1. CsLi$_{2}$Sb [R-3m]: PBEsol+D3(BJ) electron effective mass m* 0.22 m_e
2. Li$_{6}$SbAs [P4/mmm], SL with (m, n) = (1, 1): rMS-RPBEl electron effective mass m* 0.34 m_e
3. NaTlSe$_{2}$S [Cm]: WC electron effective mass m* 0.23 m_e
4. CsRbLi$_{2}$Se$_{2}$ [P4mm]: LDA electron effective mass m* 0.26 m_e
5. BiGaS$_{3}$ [P2$_{1}$/m]: r²SCAN electron effective mass m* 0.45 m_e
6. Al$_{2}$NP [Pmc2$_{1}$]: r²SCAN electron effective mass m* 0.26 m_e
7. Sr$_{6}$Al$_{4}$As$_{5}$P$_{3}$ [P1]: MS-B86bl electron effective mass m* 0.68 m_e
8. CsRbLi$_{4}$P$_{2}$ [Pmm2]: rVV10+SOC electron effective mass m* 0.26 m_e
9. Mg$_{3}$Cd$_{2}$ZnS$_{6}$ [P-4m2]: GGA-PBEsol electron effective mass m* 0.20 m_e
10. Al5PSb4 [R3m]: r²SCAN electron effective mass m* 0.18 m_e
11. Sn$_{2}$CN$_{4}$ [Aea2]: r²SCAN electron effective mass m* 0.54 m_e
12. HfSn$_{2}$Se$_{6}$ [C2/m]: r²SCAN electron effective mass m* 0.62 m_e
13. Ba2CaF6 [Immm]: GGA-PBEsol electron effective mass m* 0.51 m_e
14. Cs$_{2}$Hg$_{3}$Hf$_{2}$S$_{8}$ [P-1]: r²SCAN electron effective mass m* 0.50 m_e
15. PbBi$_{2}$S$_{4}$ [R-3m]: LDA electron effective mass m* 0.19 m_e
16. Ti$_{2}$Si$_{3}$C$_{5}$ [Imm2]: r²SCAN electron effective mass m* 0.49 m_e
17. Ga4AlBP6 [P3m1]: r²SCAN electron effective mass m* 0.23 m_e
18. Ga$_{3}$AlBP$_{5}$ [R3m]: GGA-PBEsol electron effective mass m* 0.23 m_e
19. Zn₆SeSTe₄ [I222, orthorhombic]: r²SCAN electron effective mass m* 0.10 m_e
20. Al$_{8}$NP$_{7}$ [P-4m2]: MS1 electron effective mass m* 0.30 m_e
21. BiSbNb$_{2}$O$_{8}$ [P-1]: GGA-PBEsol (remark: doubtful) electron effective mass m* 1.20 m_e
22. VGaF3 [Pm-3m]: r²SCAN electron effective mass m* 0.50 m_e
23. Mg$_{2}$In$_{3}$GaO$_{8}$ [R-3m]: GGA-PBEsol electron effective mass m* 0.25 m_e
24. NaBaSeF [P4/nmm]: LDA electron effective mass m* 0.29 m_e